Computed values

[PBEsol on r2SCAN+rVV10 geometries] isolated slab with 6 metal-atom layers built from bulk ferroelectric Pca21 ZrO2 in the (001) orientation, polar along c, 1×2 in-plane supercell, 2 ion pairs adsorbed (OH⁻ on the positive side, H⁺ on the negative side), 2 substitutional neodymium on zirconium sites and 1 oxygen vacancy per 53 Å² supercell, dopants in the cation plane nearest the negative polar surface (remark: not checked against measurements; sensitive to the arrangement of H): change on doping in the vacuum-level step (polarization's positive face minus polarization's negative face) = -0.19 eV
[DD-r2SCAN] sapphire (Al2O3), Pt-on-Al substitution, total magnetization (μB): 1 for q = -2, 0 for q = -3 (remark: one charge is never the lowest (negative U); such values missed their lab check): vertical emission energy if radiative (electron capture at charge -2) = 1.05 eV, vertical photoionization energy (electron release from charge -3) = 4.50 eV, vertical emission energy if radiative (hole capture at charge -3) = 5.65 eV, vertical photoionization energy (hole release from charge -2) = 9.10 eV
[r2SCAN+rVV10] unsupported 6-cation-layer HfO2 (001) slab cleaved from the monoclinic P21/c phase, 2×1 cell, bare, 1 Ca_Hf + 1 V_O per 53 Å² cell, dopants in the second cation layer (remark: not checked against measurements; includes a lasting rearrangement of the host; includes a move of the O vacancy to the surface): mean change on doping in the bond vectors of cation layer 1 (counted from the face near the dopants) = 0.78 Å, mean change on doping in the bond vectors of cation layer 2 (counted from the face near the dopants) = 0.78 Å, mean change on doping in the bond vectors of cation layer 3 (counted from the face near the dopants) = 0.29 Å, mean change on doping in the bond vectors of cation layer 4 (counted from the face near the dopants) = 0.13 Å, mean change on doping in the bond vectors of cation layer 5 (counted from the face near the dopants) = 0.07 Å, mean change on doping in the bond vectors of cation layer 6 (counted from the face near the dopants) = 0.05 Å
[RPBE ΔSCF on r2SCAN+rVV10 geometries] bare Ta(110) surface, Hf atom (bonded to 4 Cl, and to 2 Ta of the surface) of intact adsorbed HfCl4, 0.81 nm⁻² coverage (remark: its lab check passed, but had no case like this; partly dissociated, with a bond stretched by over 18%; its calibration, in a metal, may not carry over; less sure for a transition metal in a compound): core-level Hf 4f7/2 binding energy (from the Fermi level, calibrated to one measured line) = 15.05 eV
[r2SCAN ΔSCF on r2SCAN+rVV10 geometries] hydroxylated m-ZrO2(-111) at a bridging OH coverage of 4.5 nm⁻², surface O atom (bonded to H and Zr, and to C of the adsorbate; donating an H bond to O; 0.5 Å above the adsorbate-free surface's top heavy atom) beside intact adsorbed acetone, 0.75 nm⁻² coverage (remark: its lab check passed, but had no case like this; a bond of the surface opens): core-level O 1s binding energy (from the vacuum level of the adsorbate-free surface, calibrated to one measured line) = 537.16 eV, core-level O 1s binding-energy shift (relative to the substrate's own line) = 2.50 eV, initial-state part of the O 1s shift (relative to the substrate's own line) = 1.24 eV, final-state (screening) part of the O 1s shift (relative to the substrate's own line) = 1.26 eV
[DFT (PBEsol)] Y-P co-doped m-HfO2 (P21/c), 3.12 cat% Y and 3.12 cat% P, unstressed, disorder represented by a single Hf30YPO64 quasirandom cell: mean static permittivity (at fixed strain) = 17.9, lowest principal static permittivity (at fixed strain) = 15.3, middle principal static permittivity (at fixed strain) = 18.2, highest principal static permittivity (at fixed strain) = 20.0
[harmonic transition-state theory on r2SCAN+rVV10//rev-vdW-DF2] reaction Si3H8* → SiH3SiH2* + SiH3* on Co/Si-terminated CoSi(100) precovered with 1.9 (EtCp) per nm², supercell area of 1.56 nm² (remark: the same calculation in rev-vdW-DF2 missed its lab check on clean surfaces' barriers; the slab's lower magnetic state isn't used): log10 of the backward rate constant in s⁻¹ (300 °C, per site at unit coverages) = -1.7, log10 of the reaction probability per collision from the gas (300 °C, if the layer doesn't block it) = 0.0
[harmonic transition-state theory on rev-vdW-DF2] elementary step AlHCl* → AlCl* + H* on the Al/Cu-terminated θ-CuAl2(101) surface (remark: this method missed its lab check on barriers): log10 of the forward rate constant in s⁻¹ (200 °C) = 10.1, log10 of the forward rate constant in s⁻¹ (300 °C) = 10.6, log10 of the forward rate constant in s⁻¹ (400 °C) = 11.0, log10 of the backward rate constant in s⁻¹ (300 °C, per site at unit coverages) = 9.1